Calculated properties

formula & symmetry & system & method & remark & result \\
\hline
amorphous In-Ga-Zn oxide (In:Ga:Zn = 5:1:6) & - & Zn atom (bonded to 4 O; 3.70 Å from the defect) at interstitial H (charge -1; as a hydroxyl; nearest metals Zn at 2.4 Å, Zn at 2.4 Å, In at 2.6 Å, In at 2.7 Å and Ga at 3.1 Å) & LAK on r²SCAN geometries & such values missed their lab check; a learned potential made the glass; it may ionize in a larger cell; metals trap two of the electrons, and in HSE06 such forms are almost never as stable as charge +1 & C_Q (e²qQ/h) of ⁶⁷Zn 18.5 MHz \\
O interstitial near the o-Hf0.5Zr0.5O2(100)/a-Al2O3 interface & - & 4.7 Å into the orthorhombic Hf0.5Zr0.5O2 from interface 2, bonded to 1 Hf + 2 Zr at charge 0, bonded to 2 Hf + 2 Zr at charge -2 & HISS & one site in one model; a metastable level in HSE06; the defect moves or rebonds away from this site; its depth differs with its charge; the same calculation in HSE06 missed its lab check & trap level Et(0/-1) referenced to EV of orthorhombic Hf0.5Zr0.5O2 3.49 eV; trap level Et(-1/-2) referenced to EV of orthorhombic Hf0.5Zr0.5O2 2.27 eV \\
hafnium nitride (HfN) & Fm-3m & vacancy-mediated migration of germanium, on Hf's site, paired with a vacancy of Hf & PBEsol on r²SCAN geometries & not checked against measurements & solute–vacancy binding enthalpy at 0 K (positive when the pair is bound) 0.08 eV \\
zinc telluride (ZnTe) & F-43m & S_Te at the Zn core of the 30° Shockley partial dislocation, Burgers vector 1/6⟨112⟩, line along ⟨110⟩, glide plane (111), core structure: glide set, unreconstructed, one defect per 17.3 Å of line & r2SCAN & this method missed its lab check in Si & dislocation binding energy for a Fermi level 0.44 eV above the valence band maximum, positive if attractive 0.20 eV; dislocation binding energy for a Fermi level 1.04 eV above the valence band maximum, positive if attractive 0.23 eV \\
zirconium carbide (ZrC) & Fm-3m & Fe impurity, rich limits set by the pure elements or spontaneous vacancies, ignoring other compounds & PBEsol on r²SCAN geometries & the same calculation in r2SCAN missed its lab check & activation energy for C-vacancy-mediated diffusion at equilibrium under Zr-rich conditions, referenced to the most stable site 1.89 eV; equilibrium Ea for C-vacancy-assisted diffusion from the ground-state site, C-rich 4.79 eV \\
2H-MoS2 & P63/mmc & Ti on Mo's site, 2H polytype, at the measured lattice, charge 0, atom: Ti with 6 S at 2.40 to 2.41 Å, part of the defect & r²SCAN ΔSCF & such values missed their lab check, which had only other elements & initial-state Ti 2p binding-energy shift with respect to the Ti_Mo defect with charge -2 0.93 eV \\
platinum dialuminide (PtAl2) & Fm-3m & vacancy-mediated migration of titanium, on Al's site, paired with a vacancy of Al & r2SCAN & not checked against measurements & solute–vacancy binding enthalpy at 0 K (positive when the pair is bound) 0.13 eV \\
dimolybdenum carbide (Mo2C) & Pbcn & vacancy-mediated migration of chromium, on Mo's site, paired with a vacancy of Mo, axes a < c < b & RPBE on r²SCAN geometries & not checked against measurements; activation energies built on it missed their lab check & migration energy along [100] 2.60 eV; upper limit of the migration energy within the (010) plane 2.60 eV; upper bound on the migration barrier for three-dimensional diffusion 2.68 eV; peak energy of the highest impurity–vacancy exchange step, measured from the most strongly bound impurity–vacancy pair 2.24 eV \\
amorphous LaAlO3 network & - & reaction Al-O + NH3 → Al-NH2 + H-O of one molecule with one Al-O bond, at one 1.76 Å bond picked as typical, with the attacked Al bonded to 4 O, and the leaving O to 2 Al and 1 La at angles of 120° and 134° to the bond, at the transition state & r²SCAN+rVV10 & a learned potential made the glass; other bonds change too; the attacked bond doesn't fully break & attacked-Al Bader charge 2.47 e; net Bader charge on the departing O -1.54 e; Bader charge on the N atom of the molecule -1.58 e; transferred-H Bader charge 0.54 e \\
Sr-doped, O-deficient tetragonal Hf0.5Zr0.5O2 (P42/nmc) with Sr on 6.25% of cation sites and compensating vacancies on 3.12% of O sites & - & clamped to the polar phase's (001) plane at +2% biaxial strain, in its own lowest orientation, one quasi-random Hf15Zr15Sr2O62 cell & HSE06 on r²SCAN+rVV10 geometries & the same calculation in r2SCAN+rVV10 missed its lab check; the tetragonal cell is distorted, and is tetragonal only on average & total energy difference with respect to the Pca2_1 ferroelectric film -9.6 meV per formula unit \\
zircon (ZrSiO4) & - & fluorine-for-oxygen substitution (F_O), charge 0, spin 1/2, about Cs symmetry, nucleus: Si with 4 O at 1.63 to 1.64 Å, 3.65 Å from the atom with the most spin & r²SCAN on HSE06 geometries & this charge is never the stable one & N↑ − N↓ in the atom's Voronoi cell 0.003 electrons \\
alpha-quartz silica & P3221 & pair made of a nitrogen-for-oxygen substitution and the hydrogen interstitial (N_O–H_i), net spin 1 μB at charge +1 and 0 μB at charge 0 & HISS & such values missed their lab check & vertical photoluminescence energy for electron capture at charge +1 5.58 eV; vertical optical transition energy for electron ionization at q = 0 8.53 eV; vertical photoluminescence energy for hole capture at charge 0 0.44 eV; optical ionization energy (vertical) for hole detrapping from charge +1 3.39 eV \\